{"compound": "Si4CSn2Ge", "space_group": "P-4m2, no. 115", "method": "PET-MAD-S 1.6 (machine-learned potential)", "mixing energy relative to Si4CGe3 and Si4CSn3 in the P-4m2 structure [meV/atom]": 27.42}